First-principles data

When Ca1 Cu1 Sn2 (Cmcm) is calculated with r2SCAN, the mean Bader charge (Ca) is 1.35 e, the mean Bader charge (Cu) is -0.43 e and the mean Bader charge (Sn) is -0.46 e. We ran r²SCAN+rVV10 on Al1 Se2 Y4 (Cmcm) and found that its permittivity at 633 nm (ε1) is 1.5 and its permittivity at 633 nm (ε2) is 13. We ran r2SCAN on Y2Ni4PdAs3 (P-4m2) and found that its plasma frequency is 3.44 eV, its rms Fermi velocity is 3.68 ×10⁵ m/s, its resistivity times mean free path is 16.3 ×10⁻¹⁶ Ω m², its lowest plasma frequency is 2.07 eV, its highest plasma frequency is 3.95 eV and its resistivity times mean free path along best axis is 12.5 ×10⁻¹⁶ Ω m². When Ag8Zn2Sn (P2/m) is calculated with r2SCAN, the electrons per atom (filled shells, Ag 4d) is 9.9, the band centre from the Fermi level (filled shells, Ag 4d) is -4.92 eV, the electrons per atom (filled shells, Zn 3d) is 10, the band centre from the Fermi level (filled shells, Zn 3d) is -7.61 eV, the electrons per atom (filled shells, Sn 5s) is 1.7 and the band centre from the Fermi level (filled shells, Sn 5s) is -7.36 eV. We ran r2SCAN on Pr2Ni2In (P4/mbm) and found that its interband ε2 (0.5 eV) is 91, its interband ε2 (0.75 eV) is 60, its interband ε2 (1 eV) is 33, its interband ε2 (1.25 eV) is 26, its interband ε2 (1.5 eV) is 26 and its interband ε2 (2 eV) is 21. When NaLi6BiO6 (R-3m) is calculated with r2SCAN, the nearest neighbours (Li–O) is 1.92 Å, the nearest neighbours (Bi–O) is 2.12 Å and the nearest neighbours (Na–Li) is 2.99 Å. When Au1 Mg4 Pt1 (P4/mmm) is calculated with r2SCAN, the interband ε2 (0.5 eV) is 22, the interband ε2 (0.75 eV) is 16, the interband ε2 (1 eV) is 19, the interband ε2 (1.25 eV) is 48, the interband ε2 (1.5 eV) is 28 and the interband ε2 (2 eV) is 13. We ran r²SCAN shifted to the HSE06 gap on scheelite-type DyVO4 and found that its refractive index at long wavelengths is 2.17, its electronic permittivity is 4.70, its refractive index at 589 nm is 2.23, its birefringence at long wavelengths is 0.116, its birefringence at 589 nm is 0.129 and its Abbe number is 25. We ran HSE06 on Dy1 Na3 Tb2 Te6 (C2/m) (remark: 4f levels left out) and found that its calculated band gap is 1.76 eV. When Na5PaS5 (C2/m) is calculated with r2SCAN, the electron mass (along b) is 9.3 m_e. We ran r²SCAN+rVV10 on C10H17NO5S (C2) and found that its distance to the next valence band is 0.07 eV. When BaBeNpN3 (P-1) is calculated with r2SCAN, the sizes of spin moments (with spin-orbit coupling, Np) is 1.65 μB and the net spin moment (with spin-orbit coupling) is 1.86 μB per formula unit. When MnCmO4 (I4_1/amd) is calculated with r²SCAN+U, the electrons per atom (filled shells, O 2p) is 4.8 and the band centre from the valence band top (filled shells, O 2p) is -3.14 eV. We ran r2SCAN on La12Ir6In (Im-3) and found that its electrons outside the atoms per formula unit is 0.66. When Al1 B4 Y1 (Pbam) is calculated with r2SCAN, the states at the Fermi level per eV per atom of its element (Y 4d) is 0.27, the states at the Fermi level per eV per atom of its element (Al 3p) is 0.047 and the states at the Fermi level per eV per atom of its element (B 2p) is 0.079. We ran r2SCAN on Ag1 Cu2 P1 S4 (I-42m) and found that its mean Bader charge (Ag) is 0.47 e, its mean Bader charge (Cu) is 0.56 e, its mean Bader charge (P) is 1.32 e and its mean Bader charge (S) is -0.73 e.